formula & space group & system & theory & remark & result \\
\hline
CaMgIn & I4/mmm & - & hybrid DFT (HSE06) & - & electronic DOS in a window of about ±0.4 eV centered on the Fermi energy 0.492 states/eV per atom \\
Mo₃ReS₆Te₂ & Pmm2 & neutral sulfur monovacancy (site 3 of 3), 24-atom cell, from the pure elements & MACE-MPA-0 (machine-learned potential) & doubtful: it includes the strain energy of another functional's geometry & formation energy E_f 2.74 eV \\